With r2SCAN+rVV10, we obtain for the band of the C-C stretch of CH bonded to two C (mixed with the bend of CH bonded to two C; the 2nd highest in wavenumber of 3 such; one mode per cell) at the reacting site after the step N-H* + SiPh(OMe)3 → N-SiPh(OMe)2* + MeOH on β-Si3N4(0001) surface terminated with 6.0 NH2 and 6.0 NH per nm² (1.5 nm² supercell) (remark: not checked against measurements; the product may have lower forms) an infrared intensity I⊥ (per cell, field perpendicular to the surface plane) of 0.4 km/mol.

With DFT-PBEsol, we obtain for the band of the Si-O stretch of O bonded to Ga and Si (one mode per cell) at the reacting site after the step O-SiMe3* + GaMe3 → O-GaMe2* + SiMe4 (earlier: SiMe3(NMe2) binds at O-H and loses NMe2 as HNMe2) on α-cristobalite SiO2(101) with 4.9 single silanols per nm² (1.6 nm² cell) (remark: not checked against measurements; the product may have lower forms) an infrared intensity I⊥ (per cell, field perpendicular to the surface plane) of 150 km/mol.

Calculations on the band of the Ir-H stretch of IrH bonded to 9 Ir (one mode per cell) at the reacting site before the step Br* + H* → HBr (earlier: HBr dissociates at a bond to H) on Ir(111) with no preadsorbed species (1.0 nm² supercell) with DFT-PBEsol (remark: not checked against measurements) yield an infrared intensity I⊥ (per cell, field perpendicular to the surface plane) of 0.3 km/mol.

Calculations on the band of the C-C stretch of CH bonded to two C and Ru (mixed with the skeletal bend at Ru bonded to two C and 9 Ru; the 2nd highest in wavenumber of 3 such; one mode per cell) at the reacting site before the step C5H5* → C5H4* + H* (earlier: Cp is adsorbed alone) on bare Ru(0001) (1.0 nm² cell) with rev-vdW-DF2 (remark: not checked against measurements) yield an infrared intensity I⊥ (per cell, field perpendicular to the surface plane) of 1.4 km/mol.

Calculations on the band of the O-H stretch of weakly hydrogen-bonded OH bonded to Si (one mode per cell) at the reacting site after the step O-H* + MoO2Cl2 → O-MoO2Cl* + HCl on (111) face of silicon with one OH grafted onto each outermost silicon atom (1.2 nm² supercell) with rev-vdW-DF2 (remark: not checked against measurements; an idealized termination; the product may have lower forms) yield an infrared intensity I⊥ (per cell, field perpendicular to the surface plane) of 20 km/mol.

Calculations on the band of the bend of GeH bonded to three Ge (8 modes per cell) on dimerized Ge(100)-(2×1) slab with one Ge–SH and one Ge–H bond per dimer (all Ge–SH on the same side of the row) (1.3 nm² supercell) with DFT-PBEsol (remark: not checked against measurements) yield an infrared intensity I⊥ (per cell, field perpendicular to the surface plane) of 0.8 km/mol.

Calculations on the band of the umbrella of CH3 bonded to C (mixed with the antisymmetric deformation of CH3 bonded to C; the lower in wavenumber of 2 such; 2 modes per cell) at the reacting site after the step ZnEt2 → ZnEt* + Et* on Mo(110) with no preadsorbed species (1.1 nm² supercell) with r2SCAN+rVV10 (remark: not checked against measurements; the product may have lower forms) yield an infrared intensity I⊥ (per cell, field perpendicular to the surface plane) of 5.5 km/mol.

With r2SCAN+rVV10, we obtain for the band of the antisymmetric Al-O stretch of O bonded to three Al (one mode per cell) at the reacting site after the step O-SiMe3* + Al2Me6 → O-Al2Me5* + SiMe4 (earlier: SiMe3(NMe2) binds at O-H and loses NMe2 as HNMe2) on (0001)-oriented α-Al2O3 with a hydroxylated surface (15.3 bridging OH sites/nm²) (1.4 nm² supercell) (remark: not checked against measurements; the product may have lower forms) an infrared intensity I⊥ (per cell, field perpendicular to the surface plane) of 30 km/mol.